Simulation summary

[PBEsol] lanthanum lutetium oxide (LaLuO3) [Pnma]: longest distance from Lu to its first shell of neighbours = 2.220 Å
[PBE] fergusonite lutetium orthotantalate [C2/c], -1.5% biaxial strain in the (010) plane: longest distance from Lu to its first shell of neighbours = 2.436 Å, strain normal to the (010) plane = 1.176 %
[PBE] La2YLuO6 [Pm], -0.8% biaxial strain in the (100) plane: longest distance from Lu to its first shell of neighbours = 2.673 Å, strain normal to the (100) plane = 0.877 %